Computed values

At the r²SCAN+U level, Tl4CePu3O12 (space group No. 12) shows a number of 6s electrons per thallium atom in filled states of 1.8, a centroid of the occupied Tl 6s PDOS (E_VBM = 0) of -2.72 eV, a number of 6p electrons per thallium atom in filled states of 0.5, a centroid of the occupied Tl 6p PDOS (E_VBM = 0) of -2.67 eV, a number of 5d electrons per cerium atom in filled states of 1.4 and a centroid of the occupied Ce 5d PDOS (E_VBM = 0) of -3.56 eV.
At the DFT (r2SCAN) level, LaRh2SnP (space group No. 129) shows a minimum Rh–P interatomic distance of 2.39 Å, a minimum Rh–Sn interatomic distance of 2.62 Å and a minimum La–P interatomic distance of 3.15 Å.